orthorhombic Au3Sb2Sn (No. 65) / PET-OMat-S (machine-learned potential) (remark: without LO-TO splitting) / top optical phonon 136 cm-1
Ti2GaAl (P4/mmm), +1.5% uniaxial strain along [110] / PBE / density of states within about 0.2 eV of the Fermi level 0.815 states/eV per atom / mean Fermi velocity 3.523 10⁵ m/s / energy relative to the unstrained cell 1.452 meV/atom / uniaxial stress, positive in tension 1.961 GPa
Ta4OsFe2Ir (R-3m), -3.6% uniaxial strain along [0001] / r2SCAN / density of states within about 0.2 eV of the Fermi level 0.623 states/eV per atom / spin polarisation near the Fermi level 38.88 % / largest spin moment on one atom 2.101 μB / energy relative to the unstrained cell 17.77 meV/atom / uniaxial stress, positive in tension -10.62 GPa
hexagonal CdS / LDA / calculated band gap 1.02 eV; vs expt.: band gap = 2.42 eV (bulk)